First-principles data

| Crystal | Case | Theory | Remark | E_sol (α-Al2O3 and m-HfO2 references) [eV per Al] |
|---|---|---|---|---|
| freestanding HfO2 membrane with (111) faces and 6 cation layers, derived from the polar oIII polymorph (Pca2_1) | polar axis c, with 1 × (OH⁻ added on the positive face and H⁺ added on the negative face), doped with 2 Al for Hf and 1 O vacancy per 45 Å² cell, dopants in the outermost cation layer at the polarization's negative face | LDA on r2SCAN+rVV10 geometries | not checked against measurements; includes a lasting rearrangement of the host | 0.701 |